First-principles data

compound & system & method & remark & infrared intensity (per cell, field normal to the surface) [km/mol] \\
\hline
(101)-oriented alpha-cristobalite SiO₂ with 4.9 Q3 Si-OH surface sites per nm² & band of the O-H stretch of weakly hydrogen-bonded OH bonded to Si (the higher in wavenumber of 2 such; 2 modes per cell) at the reacting site before the step O-SiMe3* + MoO2Cl2 → O-MoO2Cl* + SiMe3Cl (earlier: SiMe3(NMe2) binds at O-H and loses NMe2 as HNMe2), cell area 1.6 nm² & r²SCAN+rVV10 & not checked against measurements & 2.1 \\
otherwise H-covered Si(110) & band of the Si-Cl stretch of Cl bonded to Si (one mode per cell) at the reacting site after the step SnCl4(g) → SnCl3* + Cl* (at two bonded surface atoms (bare Si and bare Si)), 1.3 nm² cell & PBEsol & not checked against measurements; the product may have lower forms & 5.2 \\